Calculated properties

Compound  System  Theory  Remark  Migration energy for exchange with a neighbouring Ir vacancy [eV]
substitutional tantalum on an iridium site in a-Ir45Ta55  unweighted average over sites  RPBE on r2SCAN geometries  not checked against measurements; a learned potential made the glass; some hops end in hardly any well; only 1 site gave a value; sites were chosen for an easy hop of the host's atom  0.21